Task: estimate the DFT-r2SCAN result for V_O⁰ in Ba8HfIr4Ta3O24 in Pm-3m, No. 221 (in the oxygen-rich limit).
Answer: formation energy 4.33 eV

Q: What does r2SCANh give for Zn8Al8BiAs7S8 in Cm, No. 8?
A: The calculated band gap is 1.56 eV.

Task: estimate the a calculation of effective masses (r2SCAN on HSE06's structure, without spin-orbit coupling) result for eulytite (Bi4Si3O12).
Answer: holes' distance to the next band at their edge 0.00 eV

Task: estimate the r2SCAN+rVV10 result for PbY7Bi8Te24 in R3m, No. 160.
Answer: net magnetic moment 0.00 μB/atom